First-principles data

D022 niobium trialuminide by PBE => density of states within about 0.4 eV of the Fermi energy 0.162 states/eV per atom
L12 lanthanum tristannide by SCAN (remark: doubtful) => density of states within about 0.4 eV of the Fermi energy 0.504 states/eV per atom